Q: What does harmonic transition-state theory on r2SCAN+rVV10//rev-vdW-DF2 give for the dissociation of adsorbed CH3CH2CH3 into adsorbed CH3CH2CH2 and H on Ru(0001) (remark: the same calculation in rev-vdW-DF2 missed its lab check on barriers)?
A: The log10 of the forward rate constant in s⁻¹ at 200 °C is 7.2, the log10 of the forward rate constant in s⁻¹ at 300 °C is 8.1, the log10 of the forward rate constant in s⁻¹ at 400 °C is 8.7, the base-10 logarithm of the per-site reverse rate constant in s⁻¹ at 300 °C and unit coverages is 4.6 and the log10 of the reaction probability per gas-surface collision at 300 °C is -2.5.

Q: What does harmonic transition-state theory on optB88-vdW//rev-vdW-DF2 give for the reaction CCHCHCHCHCC* + O* → CCHCHCCHCC* + OH* on the Mo(110) surface (remark: the same calculation in rev-vdW-DF2 missed its lab check on barriers)?
A: The 200 °C forward rate constant per site at unit coverages, log10(k/s⁻¹) is -3.4, the 300 °C forward rate constant per site at unit coverages, log10(k/s⁻¹) is -0.5, the 400 °C forward rate constant per site at unit coverages, log10(k/s⁻¹) is 1.6 and the base-10 logarithm of the per-site reverse rate constant in s⁻¹ at 300 °C and unit coverages is 6.6.